[DFT (PBEsol)] YCu (Pm-3m): volume per atom = 20.1 A^3/atom
[DFT (PBEsol)] ZnCdTe2 (P-4m2): volume per atom = 31.0 A^3/atom
[PET-OMAD-S (machine-learned potential)] Zn2SSe (P3m1) (remark: without LO-TO splitting): highest-frequency Γ mode without LO–TO splitting = 300 1/cm
[EAM (force field)] Ti-Mo compound TiMo2 (I4/mmm): volume per atom = 16.1 A^3/atom